| Formula | Space group | measured | Theory | Lattice parameter a [Å] | Length of lattice vector c [Å] | Mass density [g/cm³] | avg. NN distance r_NN [Å] | Shortest interatomic contact [Å] |
|---|---|---|---|---|---|---|---|---|
| MnSe2Zn | P3m1 | Zn0.5Mn0.5Se (alloy, wurtzite, P63mc): density = 4.7869 g/cm³ (X-ray density, X-ray diffraction) | DFT-PBEsol | 4.042 | 6.642 | 4.918 | 2.462 | 2.442 |